CCSD(T)//ωB97X-D3(BJ) gives the gas-phase dissociation ScMe3 → ScMe2 + CH3 (remark: not checked against measurements) a dissociation energy at 0 K of 3.03 eV.
ωB97M-V/SMD//B3LYP-D4 gives the aqueous cleavage of the Si-N bond of Si(SiH3)(NH2)2-NHSiH3 (a cluster model of silicon-rich nitride) by water (helped by H3PO4) (3 added explicit waters, c(etchant) = 1 mol/L, along the associative path) (remark: this method missed its lab check) an E_elec(RC) rel. to isolated reactants of -72.5 kJ mol⁻¹, a ΔE_elec of TS1 (Si-O formation) vs. separated reactants of -52.6 kJ mol⁻¹, an electronic energy of INT1 (adduct) relative to the isolated reactants of -81.6 kJ mol⁻¹, an electronic energy of the second transition state (2 hydrogen transfers) with respect to the isolated reactants of -69.8 kJ mol⁻¹, a relative electronic energy of the second intermediate (adduct, separated reactants set to zero) of -132.2 kJ mol⁻¹ and an electronic energy of TS3 (H transfer) relative to the separated reactants of -90.8 kJ mol⁻¹.
PBE0-D3(BJ)//ωB97X-D3(BJ) gives the dissociative attachment process e + MoCl3Br2 → Br + MoCl3Br⁻ in the gas phase (remark: not checked against measurements) a reaction threshold energy from thermochemistry at 0 K of -1.44 eV.
r²SCAN+rVV10//rev-vdW-DF2 gives side-chain bond scission in cyclo[C(CH(CH2)(CH3))CHCC(CH3)(O)CHCH]* to form cyclo[C(CH(CH2)2)CHCC(CH3)(O)CHCH]* and H* on Ru(10-15) (remark: not checked against measurements) an energy of reaction with all species adsorbed separately of -0.05 eV.